Calculated properties

## B2 Ti1 (P6/mmm, hexagonal), AlB2-type structure, in shear on (10-10) along [-12-10], other stresses relaxed
r²SCAN results
modulus of rigidity at low strain: 306 GPa

## Al1 N1 (F-43m, cubic), in shear on (111) along [11-2], other stresses relaxed
r²SCAN results
modulus of rigidity at low strain: 93 GPa

## WC (P-6m2), WC-type structure, in shear on (11-22) along [11-2-3], other stresses relaxed
r²SCAN results
modulus of rigidity at low strain: 332 GPa

## Ce1 O2 (Fm-3m, cubic), fluorite-type structure, in shear on (001) along [100], other stresses relaxed
r²SCAN results
modulus of rigidity at low strain: 55 GPa